Calculated properties

freestanding ZrO₂ membrane with (110) faces and 2 cation layers, derived from the tetragonal P42/nmc polymorph, H₂O adsorbed on both surfaces at 2 per 26 Å² each, indexed to lattice parameters 3.6, 3.6 and 5.2 Å by r2SCAN+rVV10 (remark: not checked against measurements) → energy relative to the bulk monoclinic (P21/c) phase and free H2O at 0 K -123.4 meV per cation, energy of the crystal that it was cut from relative to the bulk monoclinic (P21/c) phase 60.9 meV per cation
vacuum-separated HfO₂ (100) slab containing 6 cation planes and constructed from the non-centrosymmetric orthorhombic structure (space group Pca2_1), polar axis [001], H₂O-covered surfaces (2 H₂O/25 Å² each) by r2SCAN on r2SCAN+rVV10 geometries (remark: not checked against measurements) → energy relative to the bulk monoclinic (P21/c) phase and free H2O at 0 K 35.4 meV per cation, energy of the crystal that it was cut from relative to the bulk monoclinic (P21/c) phase 61.7 meV per cation
a free-standing (-111) film of 5 cation layers cut from monoclinic (P21/c) Hf0.5Zr0.5O2, Hf and Zr in alternate planes, with 5 H2O taken up on each face per 44 Å² cell by PBEsol on r2SCAN+rVV10 geometries (remark: not checked against measurements) → energy relative to the bulk monoclinic (P21/c) phase and free H2O at 0 K -219.1 meV per cation